Compound & Space group & Functional & Remark & Formation energy [eV per atom] \\
\hline
Zn3Sn2Se2Te3 & C2/m & PET-OMat-S (machine-learned potential) & - & -0.29 \\
Sc4In2AlN7 & I4mm & vdW-DF2 & doubtful: it includes the strain energy of another functional's geometry & -1.31 \\
YMnSb$_2$ & No. 129 & hybrid DFT (HSE06) & doubtful: it includes the strain energy of another functional's geometry & -0.68 \\
HfTiCSi & No. 6 & r²SCAN-L & doubtful: it includes the strain energy of another functional's geometry & -0.75 \\
Cs6OSe2 & P-3m1 & WC & doubtful: it includes the strain energy of another functional's geometry & -1.29 \\
CSe$_2$ (carbon diselenide) & No. 205 & DFT (LDA) & doubtful: it includes the strain energy of another functional's geometry & 1.57 \\
Ta$_3$V$_4$ & No. 139 & DFT (PBEsol) & - & 0.03 \\
MnAl$_2$HfO$_6$ & No. 146 & hybrid DFT (HSE06) & not the ground state & -2.97 \\
Hf$_3$TaCu$_4$ & No. 123 & DFT (r2SCAN) & - & -0.01 \\
Hf$_2$ZrSe$_4$Te$_2$ & No. 8 & MACE-MPA-0 (machine-learned potential) & doubtful: it includes the strain energy of another functional's geometry & -1.18 \\
Zr$_8$V$_3$CrIr$_4$ & No. 221 & DFT (PBEsol) & - & -0.40 \\
LaCoGe$_6$ & No. 123 & DFT (r2SCAN) & - & -0.08 \\
ScIn$_2$Al$_2$N$_5$ & No. 160 & DFT (PBEsol) & - & -0.85 \\
TaOBr$_2$I & No. 12 & mBEEF & doubtful: it includes the strain energy of another functional's geometry & -1.51 \\
ordered Sn$_{0.5}$Ge$_{0.4}$Si$_{0.1}$ & No. 8 & hybrid DFT (HSE06) & doubtful: it includes the strain energy of another functional's geometry & 0.05 \\
HfAuSiAs & No. 129 & MACE-MPA-0 (machine-learned potential) & - & -0.38 \\